α-aluminum(III) oxide, substitutional Mo impurity at the Al site, charge -1, spin 1, about C3 symmetry, nucleus: Al with 6 O at 1.80 to 1.99 Å, 3.49 Å from the atom with the most spin, mean of 3 alike by DD-PBE0 on HSE06 geometries → ²⁷Al quadrupolar coupling constant -4.68 MHz, Voronoi spin population of the atom 0.003 electrons